{"compound": "In3Ca4", "space_group": "R-3, no. 148", "method": "optPBE-vdW", "density of states within about 0.4 eV of the Fermi energy [states/eV per atom]": 0.553}
{"compound": "HfTiNbSi6", "space_group": "Cm", "system": "neutral Si vacancy (next to 1 Nb, 5 Si and 4 Ti), 36-atom cell", "method": "HSE06", "density of states within about 0.4 eV of the Fermi energy [states/eV per atom]": 0.415}
{"compound": "Y2FePt3Si4", "space_group": "C222", "method": "HSE06", "density of states within about 0.4 eV of the Fermi energy [states/eV per atom]": 0.287}
{"compound": "Mg2Pt5Cu", "space_group": "I4/mmm", "system": "neutral Mg vacancy, 32-atom cell", "method": "PBEsol", "density of states within about 0.4 eV of the Fermi energy [states/eV per atom]": 0.679}
{"compound": "TaCaAs2", "space_group": "R-3m, no. 166", "method": "LDA", "density of states within about 0.4 eV of the Fermi energy [states/eV per atom]": 0.466}
{"compound": "Mg4Sb2N", "space_group": "I4/mmm, no. 139", "method": "HSE06", "density of states within about 0.4 eV of the Fermi energy [states/eV per atom]": 0.329}
{"compound": "Al2CoRh", "space_group": "Fm-3m, no. 225", "method": "r2SCAN", "density of states within about 0.4 eV of the Fermi energy [states/eV per atom]": 0.366}
{"compound": "Pd4Mg3Sb", "space_group": "R-3m, no. 166", "system": "neutral magnesium-site vacancy (V_Mg) (8-fold site), cell size N_atoms = 32", "method": "r²SCAN-L", "density of states within about 0.4 eV of the Fermi energy [states/eV per atom]": 0.341}
{"compound": "BaSi2", "space_group": "R-3m, no. 166", "system": "silicon-site gallium (Ga_Si) (site 2 of 2), 1/16 substitution", "method": "TASK", "density of states within about 0.4 eV of the Fermi energy [states/eV per atom]": 0.256}
{"compound": "AlZnPtRu", "space_group": "F-43m, no. 216", "system": "neutral zinc-on-ruthenium antisite defect (Zn_Ru), cell size N_atoms = 32", "method": "BEEF-vdW", "density of states within about 0.4 eV of the Fermi energy [states/eV per atom]": 0.261}
{"compound": "Pt2MnZr", "space_group": "P4/mmm, no. 123", "system": "neutral platinum-site vacancy (V_Pt), cell size N_atoms = 32", "method": "r2SCAN", "density of states within about 0.4 eV of the Fermi energy [states/eV per atom]": 0.552, "spin polarisation near the Fermi level [%]": -59.56, "total spin moment ms of the cell [μB]": 23.58, "maximum site-projected spin moment [μB]": 3.677}
{"compound": "Ta5HfC5", "space_group": "C2/m, no. 12", "system": "neutral nitrogen at an interstitial site (N_i), cell size N_atoms = 33", "method": "HSE06", "density of states within about 0.4 eV of the Fermi energy [states/eV per atom]": 0.250}
{"compound": "Al3Co", "space_group": "P63/mmc, no. 194", "system": "neutral cobalt-site vacancy (V_Co), cell size N_atoms = 32", "method": "HSE06", "density of states within about 0.4 eV of the Fermi energy [states/eV per atom]": 0.194}
{"compound": "A15 SnTa3", "system": "tin-site vanadium, 1/8 substitution", "method": "PBEsol", "density of states within about 0.4 eV of the Fermi energy [states/eV per atom]": 0.937}
{"compound": "LaPd4Al2", "space_group": "I4/mmm", "method": "LDA", "density of states within about 0.4 eV of the Fermi energy [states/eV per atom]": 0.440}
{"compound": "Pt4Ti3Si4", "space_group": "C2/m, no. 12", "method": "optPBE-vdW", "density of states within about 0.4 eV of the Fermi energy [states/eV per atom]": 0.551}
{"compound": "Ga2Zn6Mg", "space_group": "Immm, no. 71", "method": "vdW-DF-C09", "density of states within about 0.4 eV of the Fermi energy [states/eV per atom]": 0.327}
{"compound": "YPd5Sn", "space_group": "P4/mmm", "system": "Sc substituting for Y, 25% Sc", "method": "PBEsol", "density of states within about 0.4 eV of the Fermi energy [states/eV per atom]": 0.238}
{"compound": "Sn2CuAu", "space_group": "R-3, no. 148", "method": "r²SCAN+SOC", "density of states within about 0.4 eV of the Fermi energy [states/eV per atom]": 0.333}
{"compound": "AgZr2Sc2", "space_group": "I4/mmm, no. 139", "system": "neutral silver-site vacancy (V_Ag), cell size N_atoms = 25", "method": "LDA", "density of states within about 0.4 eV of the Fermi energy [states/eV per atom]": 1.333}
{"compound": "Ta3Zr2Ge4", "space_group": "P21/c, no. 14", "system": "tantalum-site scandium (Sc_Ta) (14-fold site), 1/12 substitution", "method": "HSE12s", "density of states within about 0.4 eV of the Fermi energy [states/eV per atom]": 0.251}
{"compound": "ZrTiSe4", "space_group": "P2/m", "system": "Ta substituting for Zr, 1 in 4", "method": "HSE06+D3(BJ)", "density of states within about 0.4 eV of the Fermi energy [states/eV per atom]": 0.241}
{"compound": "MoTiZr2C4", "space_group": "R3m, no. 160", "system": "carbon-site germanium (Ge_C) (next to 3 Mo and 3 Zr), 1/16 substitution", "method": "r²SCAN+SOC", "remark": "doubtful: the cell, or its vacuum, may be too small for this result", "density of states within about 0.4 eV of the Fermi energy [states/eV per atom]": 0.207}
{"compound": "WScRa2O6", "space_group": "Fm-3m, no. 225", "method": "HSE06", "density of states within about 0.4 eV of the Fermi energy [states/eV per atom]": 0.249}